formula & system & theory & length of the C–Zn bond formed in the reaction, in the product geometry [Å] \\
\hline
(110) ZnF₂ & ligand transfer F* + Zn(CH3)2 → CH3* + ZnF(CH3), which hands CH3 to a top Zn atom (originally bonded to 5 F), 1.65 nm² cell & r2SCAN+rVV10 & 1.95 \\